Computed values

W<sub>4</sub>PtCuAl<sub>10</sub> in I4/mmm | r²SCAN | ΔH<sub>f</sub>: -0.17 eV atom⁻¹